We ran r2SCAN+rVV10 on the ligand transfer F* + AlCl2(CH3) → Cl* + AlFCl(CH3), which hands Cl to a top La atom (originally bonded to 9 F) on LaF3(0001) (1.33 nm² supercell) (remark: other bonds change too) and found that its atomic charge of the reacting La atom at the transition state from Bader analysis is 2.37 e, its atomic charge of the reacting F atom at the transition state from Bader analysis is -0.88 e, its atomic charge of the reacting Al atom at the transition state from Bader analysis is 2.48 e and its atomic charge of the reacting Cl atom at the transition state from Bader analysis is -0.78 e.